Computed values

sX-LDA run on GaAlBAs3 [Cm] finished: calculated lowest direct band-gap energy E_dir = 1.397 eV
hybrid DFT (HSE06) run on antifluorite dimagnesium carbide, (110) slab, d_slab = 15.3 Å finished: calculated lowest direct band-gap energy E_dir = 1.316 eV
HISS run on InTaO4 (indium tantalate) [Cmmm], (100) slab, d_slab = 6.8 Å finished: calculated lowest direct band-gap energy E_dir = 3.705 eV
hybrid DFT (HSE06) run on Mg4ZnSe5 [R3m] finished: calculated lowest direct band-gap energy E_dir = 3.011 eV
r2SCAN+rVV10 run on RbK3Na2As2 [P3m1] finished: calculated lowest direct band-gap energy E_dir = 0.579 eV
N12-SX run on Cd3Hg2SeTe4 [R3m], (11-20) slab, d_slab = 9.1 Å finished: calculated lowest direct band-gap energy E_dir = 1.714 eV
HSEsol+SOC run on SiSn [Pmna], (100) surface, 8.3 Å film, hydrogen-capped finished: calculated lowest direct band-gap energy E_dir = 1.260 eV
r2SCAN+D4 run on FrAuSe [Cmcm], (100) slab, d_slab = 3.6 Å finished: calculated lowest direct band-gap energy E_dir = 1.963 eV